Simulation summary

Crystal  System  Functional  Remark  Result
adsorbed Cl atom on the bare (0001) surface of rhenium  coverage 0.95 per nm²  r2SCAN+rVV10  this method missed its lab check  E_ads (negative for stable adsorption) -4.13 eV; energy of adsorption from half an isolated Cl2 molecule -2.82 eV
TiCl4 adsorbed on chlorinated α-Al2O3(0001), with 5.1 terminal Cl and 5.1 bridging OH per nm²  coverage 0.73 per nm², intact  RPBE-D3//r2SCAN+rVV10  not checked against measurements  E_ads (negative for stable adsorption) -0.27 eV
SiMe3Cl adsorbed on bare α-quartz SiO2(0001), closed by siloxane bridges  coverage 0.70 per nm², intact  RPBE-D3//r2SCAN+rVV10  not checked against measurements  E_ads (negative for stable adsorption) -0.38 eV
CF2(ads) on a-HfO2, OH site density 6.7 /nm²  coverage 0.84 per nm², intact  rev-vdW-DF2//r2SCAN+rVV10  not checked against measurements; partly dissociated, with a bond stretched by over 18%; one small patch, and a learned potential made the glass; at best metastable, as a reacted form is lower in r2SCAN+rVV10; a bond of the surface opens  E_ads (negative for stable adsorption) -1.44 eV
θ-TaN(0001) with a full layer of NH in the next N sites and adsorbed HF  coverage 1.12 per nm², intact  RPA@PBEsol//r2SCAN+rVV10  not checked against measurements; an idealized termination  E_ads (negative for stable adsorption) -0.33 eV
SiMeCl3 adsorbed on bare Co(0001)  coverage 1.19 per nm², intact  r2SCAN+rVV10  this method missed its lab check; at best metastable, as a reacted form is lower in r2SCAN+rVV10  E_ads (negative for stable adsorption) -0.58 eV
TiCl4 adsorbed on fluorinated bixbyite In2O3(111), with 3.4 bridging F per nm²  coverage 0.56 per nm², intact  HSE06-D3//r2SCAN+rVV10  not checked against measurements; a bond of the surface opens  E_ads (negative for stable adsorption) -2.39 eV
SiH2(NEt2)2 adsorbed on Ru(0001), with a full layer of H in fcc hollows  coverage 0.63 per nm², intact  vdW-DF2  not checked against measurements; at best metastable, as a reacted form is lower in r2SCAN+rVV10  E_ads (negative for stable adsorption) 0.46 eV
AlH3(N(CH3)3) adsorbed on Al/Ni-terminated NiAl(110) precovered with 1.2 iPr-amd per nm²  1.64 nm² cell, iPr-amd: N,N'-diisopropylacetamidinate  r2SCAN+rVV10//rev-vdW-DF2  the same calculation in rev-vdW-DF2 missed its lab check on clean surfaces  adsorption energy (negative values indicate binding) -1.93 eV
SiF4 adsorbed on Mo(110)  -  r2SCAN+rVV10//rev-vdW-DF2  the same calculation in rev-vdW-DF2 missed its lab check  adsorption energy (negative values indicate binding) -0.32 eV; reaction energy to form it from the gases HF, SiH4 and H2 -5.86 eV
adsorption structure of AlCl3 on bare, non-hydroxylated β-Si3N4(0001)  coverage 0.67 per nm², intact  r2SCAN+rVV10  not checked against measurements; counts from the monomer, though the vapour can be largely dimers; the surface is metastable, as it has a lower form; at best metastable, as a reacted form is lower in r2SCAN+rVV10  E_ads (negative for stable adsorption) -4.21 eV
RuCp2 adsorbed on hydroxylated monoclinic ZrO2(-111), with 4.5 bridging OH per nm²  coverage 0.75 per nm², intact  r2SCAN+rVV10  not checked against measurements  E_ads (negative for stable adsorption) -0.86 eV
PF3 adsorbed on Rh(211)  -  r2SCAN+rVV10//rev-vdW-DF2  the same calculation in rev-vdW-DF2 missed its lab check; the slab's lower magnetic state isn't used  adsorption energy (negative values indicate binding) -2.27 eV; reaction energy to form it from the gases HF, PH3 and H2 -3.67 eV
ZrCl4 adsorbed on a freestanding MoS2 monolayer with one S vacancy per 16 top-layer S sites  coverage 0.72 per nm², intact  rev-vdW-DF2//r2SCAN+rVV10  not checked against measurements  E_ads (negative for stable adsorption) -0.49 eV
HMe-amd adsorbed on Al-terminated RuAl(100)  HMe-amd: N,N'-dimethylacetamidine  r2SCAN+rVV10//rev-vdW-DF2  the same calculation in rev-vdW-DF2 missed its lab check  adsorption energy (negative values indicate binding) -1.92 eV; reaction energy to form it from the gases CH4, NH3 and H2 3.22 eV
SiMe3Cl adsorbed on fluorinated rutile SnO2(110), with 4.7 terminal F and 4.7 bridging F per nm²  coverage 0.78 per nm², intact  HSE06-D3//r2SCAN+rVV10  not checked against measurements; depends on the slab's thickness  E_ads (negative for stable adsorption) -0.54 eV
Ti(OiPr)4 adsorbed on bare W(110)  coverage 0.67 per nm², intact  rev-vdW-DF2  the same calculation in r2SCAN+rVV10 missed its lab check  E_ads (negative for stable adsorption) -3.37 eV
TaCl5 on NH2/H-terminated Si(100)-(2×1), one of each per dimer, with the NH2 groups all on one side of the dimer row  coverage 0.85 per nm², intact  ωB97M-V//r2SCAN+rVV10  not checked against measurements  E_ads (negative for stable adsorption) -1.76 eV
CO adsorbed on freestanding monolayer h-BN  coverage 0.74 per nm², intact  RPBE-D3//r2SCAN+rVV10  not checked against measurements  E_ads (negative for stable adsorption) -0.12 eV
N2 on 2×1-reconstructed Si0.5Ge0.5(100) with both atoms of each dimer capped by one H  coverage 0.82 per nm², intact  HSE06-D3//r2SCAN+rVV10  not checked against measurements; one random arrangement of the alloy  E_ads (negative for stable adsorption) -0.15 eV
ethanol/Ir(111) adsorption system with a clean substrate surface  coverage 0.98 per nm², intact  rev-vdW-DF2  the same calculation in r2SCAN+rVV10 missed its lab check  E_ads (negative for stable adsorption) -0.75 eV
GaEt3 adsorbed on bare Ge(100), with buckled dimers (p(2×2))  coverage 0.78 per nm², intact  r2SCAN+rVV10  this method missed its lab check; at best metastable, as a reacted form is lower in r2SCAN+rVV10  E_ads (negative for stable adsorption) -1.25 eV
HF adsorbed on fluorinated wurtzite ZnO(10-10), with 11.9 F per nm²  coverage 0.75 per nm², intact  RPA@PBEsol//r2SCAN+rVV10  not checked against measurements; the surface is metastable, as it has a lower form; at best metastable, as a reacted form is lower in r2SCAN+rVV10  E_ads (negative for stable adsorption) -0.37 eV
Ti(OMe)4 adsorbed on bare Cu(111)  coverage 1.14 per nm², intact  r2SCAN+rVV10  this method missed its lab check; counts from the monomer, though the vapour can be largely dimers  E_ads (negative for stable adsorption) -1.25 eV
SiH3(NMe2) adsorbed on bare β-Ga2O3(010)  coverage 0.73 per nm², intact  ωB97M-V//r2SCAN+rVV10  not checked against measurements; the surface is metastable, as it has a lower form; at best metastable, as a reacted form is lower in r2SCAN+rVV10  E_ads (negative for stable adsorption) -2.53 eV
SiBr3CH3 on the Mo/Si-terminated (110) surface of tetragonal MoSi2  -  r2SCAN+rVV10//rev-vdW-DF2  the same calculation in rev-vdW-DF2 missed its lab check  adsorption energy (negative values indicate binding) -2.18 eV; formation energy (gas-phase reference states: CH4, SiH4, HBr, H2) -4.53 eV
SiCl3F on the silicon-terminated IrSi(011) surface, Miller index referred to axes b < a < c  -  r2SCAN+rVV10//rev-vdW-DF2  the same calculation in rev-vdW-DF2 missed its lab check  adsorption energy (negative values indicate binding) -0.51 eV; formation energy (gas-phase reference states: HF, SiH4, HCl, H2) -4.37 eV
clean anatase TiO2(101) with adsorbed CH2  coverage 0.86 per nm², intact  rev-vdW-DF2//r2SCAN+rVV10  not checked against measurements  E_ads (negative for stable adsorption) -3.15 eV